Computed values

Task: estimate the r²SCAN result for an O atom (bonded to 3 In and 1 Zn; 3.47 Å from the defect) at interstitial H (charge -1; as a hydroxyl; nearest metals Zn at 2.4 Å, Zn at 2.6 Å, In at 2.8 Å, Zn at 3.2 Å and In at 3.3 Å) in underdense amorphous InGaZnO4 of density 5.53 g/cm³ (remark: such values missed their lab check; a learned potential made the glass; metals trap two of the electrons, and in HSE06 such forms are almost never as stable as charge +1).
Answer: nuclear quadrupole coupling constant C_Q of ¹⁷O -1.82 MHz and asymmetry parameter η of the electric field gradient tensor 0.70